Formula; System; Method; Remark; Result
amorphous HfO2 with 6.7 OH per nm² on which Mo(cht)(CO)3 has adsorbed as Mo(cht)(CO)2* with release of CO; reaction Mo(cht)(CO)2* + H2 → MoH(cht)(CO)2* + H* (with that H on an atom that held the fragment, with further changes of bonds), 1.19 nm² cell; HSE06-D3(BJ)//r²SCAN+rVV10; "not checked against measurements; one patch of a glass that a learned potential made; other bonds change too; the precursor's own reaction is doubtful; the reference surface relaxed to a lower form; the surface rearranged as it relaxed"; reaction energy from the separated reactants to the adsorbed products 0.39 eV
amorphous SiO2 with a methylated surface, used as a model of SiOCH, having 2.8 Si-CH3 and 1.4 OH per square nanometer; "reaction Ru(tmm)(CO)3 → Ru(tmm)(CO)2* + CO (Ru(tmm)(CO)3 = tricarbonyl(trimethylenemethane)ruthenium) at a full inhibitor layer of (tert-butyl)(dimethylamino)dimethylsilane (bound by SiMe2(tBu)(NMe2) + H* → SiC6H15* + C2H7N; 0.7 per nm²), 1.45 nm² cell, gas at 10 Pa"; transition-state theory on ωB97M-V//r²SCAN+rVV10; "not checked against measurements; a spectator ligand has slipped on or left its metal; from a constrained structure, not a true saddle; one patch of a glass that a learned potential made; the constraint may raise the top; the slab may have a lower form; the true top may be higher; with estimated vibrations"; "base-10 logarithm of the per-site net rate in s⁻¹ at 150 °C, assuming no competing reactions -19.4; base-10 logarithm of the per-site net rate in s⁻¹ at 250 °C, assuming no competing reactions -15.8; base-10 logarithm of the per-site net rate in s⁻¹ at 350 °C, assuming no competing reactions -13.3"
clean (100)-oriented TiN surface; "reaction [CH3O3S]* + Ru(tmm)(CO)3 → [CH3O3S]Ru(tmm)(CO)2* + CO (Ru(tmm)(CO)3 = tricarbonyl(trimethylenemethane)ruthenium) at a full inhibitor layer of methanesulfonic acid (bound by MeSO3H → CH3SO3* + ½ H2; 5.6 per nm²), 1.78 nm² cell, gas at 10 Pa"; transition-state theory on rev-vdW-DF2//r²SCAN+rVV10; "not checked against measurements; with estimated vibrations"; "common logarithm of the rate coefficient for the reverse process (per second) at 250 °C 8.2; Arrhenius activation energy for desorption of the gaseous product at 250 °C 0.16 eV; log10(k_des/s⁻¹) of the gaseous product at 250 °C 12.5; log10 of the reaction probability at 250 °C -21.5"